First-principles data

Task: estimate the DFT-r2SCAN result for the Ca3Zn2Ge4(010) surface (C2/m, monoclinic) (t_film = 8.4 Å).
Answer: work function Φ 3.42 eV

Q: What does DFT-r2SCAN give for the (100) surface of Mg2YAu2 (I4/mmm) (6.1 Å film)?
A: The work function Φ is 3.62 eV.

Q: What does TM give for the (100) surface of MgAg2Cu (I4/mmm) (10.0 Å film)?
A: The work function Φ is 4.07 eV.

Task: estimate the vdW-DF-C09 result for the Cr2Rh3Zn(101) surface (P4/mmm, tetragonal) (t_film = 5.7 Å).
Answer: work function Φ 4.11 eV

Q: What does DFT-r2SCAN give for the YAu2Al2(100) surface (I4/mmm, tetragonal) (t_film = 8.2 Å)?
A: The work function Φ is 4.24 eV.

Q: What does DFT-PBEsol give for a (11-20) film of Fe6Co (about 10 Å thick ({321} on the underlying cubic axes), with Mn for the outermost Fe)?
A: The work function Φ is 4.39 eV.

Task: estimate the BEEF-vdW result for the Pt4Pd3(100) surface (Immm, orthorhombic) (t_film = 4.1 Å).
Answer: work function Φ 5.26 eV

Q: What does DFT-HSE06 give for the (100) surface of Au4Ag3Sn2 (C2/m) (8.7 Å film) (remark: doubtful)?
A: The work function Φ is 4.34 eV.